Computed values

With MACE-MPA-0 (machine-learned potential), we obtain for O9PbSr3Ti2 (No. 164) a lowest optical phonon frequency at Γ (imaginary shown as negative) of -108.5 1/cm.